r²SCAN run on alpha-Ca(BH4)2(001) (Fddd), terminated by 2 H over BH2, from the bulk band edges finished: electron affinity (EA) = 2.43 eV
HSE run on ordered Ga0.2Al0.8Sb(010) (Imm2), terminated by AlSb over AlSb, AlSb and AlSb, from the bulk band edges finished: electron affinity (EA) = 3.50 eV
HSE run on CaLaPS(11-20) (R3m), terminated by CaLaPS over CaLaPS, from the bulk band edges finished: electron affinity (EA) = 3.01 eV
r²SCAN run on Cs3AlGe2O7 (C2/c), (110) surface, ending in half a plane of Cs4O2 over Ge, from the bulk band edges finished: electron affinity (EA) = -0.21 eV
r²SCAN+U run on BaCo(SeO3)2 (Pnma), (100) surface, ending in SeO2 over O, from the bulk band edges finished: electron affinity (EA) = 2.95 eV
r²SCAN+rVV10 run on Mg2Cd2TeSe3(001) (C2), terminated by half a plane of Cd over Se, from the bulk band edges finished: electron affinity (EA) = 4.43 eV
HSE run on ordered Mg0.25Zn0.75S(001) (Pm), terminated by ZnS over ZnS and MgS, from the bulk band edges finished: electron affinity (EA) = 3.31 eV
r²SCAN run on Ba3Zr2O7 (I4/mmm), (100) surface, ending in Ba3Zr2O7 over Ba3Zr2O7, from the bulk band edges finished: electron affinity (EA) = 0.82 eV
r²SCAN+U run on BiCr3(BO3)4 (R32), (11-23) surface, ending in O (out of BO) over half a plane of B, Bi, half a plane of O, O, O (out of 3 O), half a plane of Cr, BO, 2 O, half a plane of O and Cr, from the bulk band edges finished: electron affinity (EA) = 2.80 eV
r²SCAN run on Mg3ZnO4 (R-3m), (01-18) surface, ending in Mg3ZnO4 over Mg3ZnO4, from the bulk band edges finished: electron affinity (EA) = 1.14 eV
r²SCAN run on Sr2NF (Fd-3m), (100) surface, ending in Sr over NF, from the bulk band edges finished: electron affinity (EA) = 0.88 eV
r²SCAN+U run on Tl2Nb6VCl18(10-11) (R-3), terminated by Cl over 2 Cl, from the bulk band edges finished: electron affinity (EA) = 4.05 eV
HSE run on Cu2MgSnTe4(110) (I-4), terminated by half a plane of Te over CuMg, from the bulk band edges finished: electron affinity (EA) = 5.02 eV
r²SCAN+rVV10 run on Ba3ZrS5(110) (I4/mcm), terminated by BaS2 over Ba2Zr2S4, from the bulk band edges finished: electron affinity (EA) = 2.76 eV
r²SCAN+rVV10 run on alpha-HfNBr(001), terminated by Br over Hf, from the bulk band edges finished: electron affinity (EA) = 3.87 eV
HSE run on BiMnSnO6(100) (P42nm), terminated by O over 2 O, BiMnSn, 2 O, O, O and 2 O, from the bulk band edges finished: electron affinity (EA) = 6.13 eV
r²SCAN+rVV10 run on ordered InAs0.75P0.25(100) (P-43m), terminated by half a plane of As over 2 In, from the bulk band edges finished: electron affinity (EA) = 4.82 eV
HSE run on Ag2HgSnSeS3(110) (Cm), terminated by half a plane of Hg over S, from the bulk band edges finished: electron affinity (EA) = 5.17 eV
r²SCAN+rVV10 run on BaLa2Te4 (Cmcm), (001) surface, ending in half a plane of BaTe over Te, from the bulk band edges finished: electron affinity (EA) = 4.27 eV
HSE run on Li3SrMnN3 (R-3), (10-14) surface, ending in Li (out of LiN) over N (out of LiN) and Li, from the bulk band edges finished: electron affinity (EA) = 1.00 eV
HSE run on chalcopyrite ZnGeSb2 (I-42d), (101) surface, ending in half a plane of Sb over Zn, Sb and Ge, from the bulk band edges finished: electron affinity (EA) = 3.71 eV
r²SCAN run on Sr2InIrO6 (P21/c), (001) surface, ending in 2 O over InIr, from the bulk band edges finished: electron affinity (EA) = 4.34 eV
HSE run on C6H4AgN5(021) (P-1), terminated by 2 H (out of AgCNH2) over C2N (out of C3N2H), half a plane of N, half a plane of C, half a plane of N, CNH (out of C3N2H), AgCN (out of AgCNH2) and H, from the bulk band edges finished: electron affinity (EA) = 2.15 eV
HSE run on MgNb2O4(010) (Pbcm), terminated by half a plane of Mg over 2 O, 2 Nb, 2 O, Mg and 2 O, from the bulk band edges finished: electron affinity (EA) = 0.02 eV
HSE run on Al2S3 (I41/amd), (110) surface, ending in half a plane of Al over Al3S6, from the bulk band edges finished: electron affinity (EA) = 4.03 eV
HSE run on Ca2BeSi2O7(110) (P-421m), terminated by SiO over 2 O, from the bulk band edges finished: electron affinity (EA) = 1.42 eV
HSE run on cotunnite (PbCl2) (Pnma), (100) surface plane, terminated by Cl over Pb and Cl, from the bulk band edges finished: electron affinity (EA) = 3.16 eV
r²SCAN run on La2ScAlS6(10-1) (P21/c), terminated by S over S and S, from the bulk band edges finished: electron affinity (EA) = 3.74 eV
r²SCAN+rVV10 run on monoclinic As2Te3(100), terminated by Te over As, from the bulk band edges finished: electron affinity (EA) = 4.30 eV
HSE run on calcite-type InBO3(01-12) (R-3c), terminated by half a plane of BO over O, from the bulk band edges finished: electron affinity (EA) = 4.49 eV
r²SCAN run on CsSO3F(001) (P21/c), terminated by OF over 2 O, from the bulk band edges finished: electron affinity (EA) = 0.91 eV
r²SCAN+rVV10 run on Y6OsI10(010) (P-1), terminated by I over I and YI, from the bulk band edges finished: electron affinity (EA) = 3.87 eV